Calculated properties

InAlP₂ [P4̄m2], Ir(Al) by r²SCAN -> nearest-neighbour distance dNN of Ir (neighbour: P), charge +1 2.30 Å, off-center distance of the Ir dopant, charge state +1 0.09 Å
Ga₃AlP₄ [P4̄3m], Ir(Al), an ordered alloy by HSE06 -> nearest-neighbour distance dNN of Ir (neighbour: P), charge -2 2.28 Å, off-center distance of the Ir dopant, charge state -2 0.18 Å